Compound	Space group	System	Theory	Remark	Result
amorphous Si3N4 with 4.3 NH2 and 4.3 NH per nm²	-	reaction Mo(CO)6 → Mo(CO)5* + CO at a full inhibitor layer of HCOOH (bound by HCOOH + NH2* → CHO2* + NH3; 4.3 per nm²), 1.16 nm² cell	rev-vdW-DF2//r2SCAN+rVV10	not checked against measurements; its edge-sharing tetrahedra may be unusually reactive; one patch of a glass that a learned potential made; the separated products may be too high; the slab has a lower form	net reaction energy with reactants and products at infinite separation 0.87 eV
HCl(a) → Cl(a) + H(a) step on a tetragonal MoSi2(112) slab with Si termination and a pre-existing F adlayer of 9.7 atoms per nm²	-	surface cell area 1.24 nm²	optB88-vdW//rev-vdW-DF2	the same calculation in rev-vdW-DF2 missed its lab check on clean surfaces' barriers; the surface itself rearranges; the layer rearranges into a higher form than its reference, and a lower one may exist; may include a further rebuilding of the surface	reverse barrier referenced to the products adsorbed separately 1.29 eV
gas-phase reaction AsMe2(NH2) → AsMe2 + NH2	-	-	r2SCAN-D4//PBE0-D3(BJ)	not checked against measurements	bond dissociation enthalpy at 298 K 270.2 kJ mol⁻¹
Ce-doped m-ZrO2 (P21/c), 6.25 cat% Ce	-	zero pressure, one Zr30Ce2O64 SQS	LDA	not checked against measurements	average high-frequency dielectric constant ε_∞ 5.43
clean (0001) surface of ruthenium	-	C atom (bonded to 2 O and C) of intact adsorbed tBuCOOH, surface coverage 0.99 nm⁻²	PBEsol ΔSCF on r2SCAN+rVV10 geometries	not checked against measurements	core-level C 1s binding-energy shift (relative to C bonded to 2 O and C in gaseous tBuCOOH, after adding the adsorbate-free surface's work function) -2.04 eV
amorphous Ga-Zn-O with Ga:Zn = 1:1	-	O atom (bonded to 2 Ga and 1 Zn; 2.71 Å from the defect) at an O vacancy holding one H (charge +1; as H on metal; the missing O was bonded to 2 Ga and 2 Zn; nearest metals Zn at 1.6 Å, Zn at 1.9 Å, Ga at 3.1 Å, Zn at 3.1 Å and Ga at 3.2 Å)	r2SCAN	such values missed their lab check; a learned potential made the glass; includes a lasting rearrangement of the glass	¹⁷O quadrupolar coupling constant C_Q 5.52 MHz; asymmetry η_Q of the quadrupole coupling tensor 0.32
transition state in the aqueous cleavage of the In-O bond of InF2(H2O)-OIn(OH)2(H2O) (a cluster model of In2O3) by acid hydrolysis with H3O⁺	-	3 further explicit waters, etchant at 1 mol/L, hydrolysis; at this point: In-O breaks	B3LYP-D4/C-PCM	-	r(In–O_leaving) 3.078 Å; imaginary frequency magnitude 89 cm-1
loss of one H atom from adsorbed Ti(NH)Cl3 to the N/Ti-terminated TiN(100) surface, leaving TiNCl3* and H*	-	-	rev-vdW-DF2	this method missed its lab check	intrinsic activation energy of the surface step, from the adsorbed reactant 1.54 eV
pair of neutral Cl and Pb atoms in vacuum	-	energetically most favorable electronic state identified	scalar-relativistic r2SCAN	-	HOMO energy at 1.3 Å -2.92 eV; HOMO energy at 1.4 Å -2.97 eV; HOMO energy at 1.5 Å -3.02 eV; HOMO energy at 1.6 Å -3.09 eV; HOMO energy at 1.8 Å -3.28 eV; HOMO energy at 2 Å -3.54 eV
reduced-density amorphous InGaZnO4 (ρ = 5.53 g cm⁻³)	-	Ga atom (neighbours O at 1.83, 1.91 and 1.95 Å; H at 1.54 Å; nearest metal Ga at 2.68 Å; 1.54 Å from the defect) at interstitial H (charge -1; as H on metal; nearest metals Ga at 1.5 Å, Ga at 2.5 Å, Ga at 2.6 Å, Zn at 3.2 Å and Ga at 3.4 Å)	LAK ΔSCF on r2SCAN geometries	not checked against measurements; a learned potential made the glass; usually not the lowest form at this charge; includes a lasting rearrangement of the glass; without the cell's charged background, about 0.2 eV higher per unit of positive charge	ΔBE(Ga 2p) relative to the Ga mean in the defect-free film 0.20 eV
tetragonal (P42/nmc) Hf0.5Zr0.5O2 with Ce on 6.25% of the cation sites	-	clamped to the polar phase's (111) plane at +3% biaxial strain, in its own lowest orientation, one quasi-random Hf15Zr15Ce2O64 cell	r2SCAN+rVV10	the tetragonal cell is distorted, and is tetragonal only on average	mean BEC of Ce 5.42 e; mean BEC of Hf 5.25 e; mean BEC of Zr 5.33 e; mean BEC of O -2.65 e
reaction Zr(N(CH3)2)* + H* → Zr* + HN(CH3)2* on Si-terminated ZrSi2(021) (axes c < a < b)	-	-	rev-vdW-DF2	this method missed its lab check	activation barrier from reactants adsorbed at infinite separation 2.15 eV
freestanding HfO2 membrane with (100) faces and 6 cation layers, derived from the polar oIII polymorph (Pca2_1)	-	c as the polar axis, 1 O removed from each side per 25 Å² cell, 2 Cl added for every O removed	HSE06 on r2SCAN+rVV10 geometries	this method missed its lab check; the k-mesh can miss a band edge	IE from the bulk valence band edge (two-face mean) 9.39 eV
product complex of the gas-phase protolysis Co(tmeda)Cl2 + HI → Co(tmeda)ClI + HCl	-	quartet; tmeda: tetramethylethylenediamine	PW6B95-D3(BJ)//ωB97X-D3(BJ)	not checked against measurements	enthalpy relative to the separated reactants at 298 K -47.5 kJ mol⁻¹
reaction Ir(acac)3(g) + 3/2 Si2H6(g) → Ir(s) + 3 SiH3OC(CH3)(CHC(CH3)(O))(g)	-	acac: acetylacetonate	RPBE//rev-vdW-DF2	this method missed its lab check, putting depositions too far uphill	electronic energy change of the reaction, ΔE -1.78 eV; reaction free energy at 200 °C with each gas at 1 bar -2.36 eV; reaction free energy at 300 °C with each gas at 1 bar -2.48 eV; reaction free energy at 400 °C with each gas at 1 bar -2.61 eV
a free-standing (-111) film of 6 cation layers cut from monoclinic (P21/c) HfO2	-	bare, doped with 1 Zr for Hf per 44 Å² cell, dopants in the outermost cation layer	r2SCAN on r2SCAN+rVV10 geometries	not checked against measurements	solution energy (taking up monoclinic ZrO2 and giving off monoclinic HfO2) -0.143 eV per Zr; ΔE_vac(doped) − ΔE_vac(undoped) with ΔE_vac taken as dopant-side face minus far face -0.05 eV
Y2Ni2In	Cmmm, orthorhombic	r²SCAN meta-GGA geometry, axes labelled b, a, c from longest to shortest	HSE06	-	G/A (ballistic) across (111) 0.628 ×10¹⁵ S/m²
gas-phase reaction HCN → CN + H	-	-	a collision-limit estimate on CCSD(T)//PBE0-D3(BJ) with Lindemann falloff	not checked against measurements; a large T1 diagnostic	log10 of the upper limit to the rate constant in s⁻¹ at 300 °C in 100 Pa of N2 -37.4
a-TiO2 (4.1 OH/nm²)	-	reaction O-H* + Ti(NMe2)4 → O-Ti(NMe2)3* + HNMe2 (Ti(NMe2)4 = tetrakis(dimethylamido)titanium), 1.46 nm² supercell	ωB97M-V//r2SCAN+rVV10	not checked against measurements; one patch of a glass that a learned potential made	reaction energy to the adsorbed products, relative to the separated reactants -2.61 eV; net reaction energy with reactants and products at infinite separation -1.91 eV; by-product desorption energy 0.69 eV
wurtzite GaN	-	Mg-vacancy pair (Mg_Ga–V_N), lowest-energy configuration for each charge state	HSE06	not checked against measurements	relaxation volume in charge state 0 0.6 Å3; rate of change of formation energy with (001) in-plane biaxial tensile strain at charge 0 -7 meV/%; ∂E_form/∂ε for [100] uniaxial loading with free lateral relaxation, tensile strain positive, charge 0 -2 meV/%
gas-phase dissociative ionization e⁻ + ZnMe(dmp) → ZnMe⁺ + dmp + 2 e⁻	-	dmp: 3-dimethylaminopropyl	ωB97M-V//ωB97X-D3(BJ)	not checked against measurements	thermodynamic threshold energy at 0 K 10.60 eV
gas-phase dissociation Si(nPr)(OMe)2⁺ → Si(OMe)2⁺ + nPr	-	-	ωB97M-V//ωB97X-D3(BJ)	not checked against measurements	dissociation energy at 0 K 4.38 eV
O-site N in amorphous In-Zn mixed oxide ([In]:[Zn] = 1:3)	-	charge 0, with N bonded to Zn at 1.95 Å, Zn at 1.97 Å, Zn at 1.97 Å, In at 2.25 Å	r2SCAN	a learned potential made the glass	Bader charge on that N atom -1.24 e
an isolated pair of neutral N and Au atoms	-	lowest electronic state found, head-on collision, by centre-of-mass energy	scalar-relativistic LDA	not checked against measurements	distance of closest approach at 1000 eV 0.4742 Å; distance of closest approach at 3000 eV 0.3183 Å